DFT results

Calculations on C6H7N3OS (P21/c) (at p = 3 GPa) with HSE06+D3 yield a lattice constant a of 10.57 Å, a lattice constant b of 5.286 Å, a lattice constant c of 11.66 Å, a density of 1.735 g/cm³, a mean distance to the nearest neighbour of 1.143 Å and a shortest distance from O to its first shell of neighbours of 1.252 Å.